1. Ge2HfSi2Zr (space group F222): r²SCAN (remark: doubtful: it includes the strain energy of another functional's geometry) mixing energy relative to ZrGeSi and HfGeSi in the F222 structure 0.159 meV/atom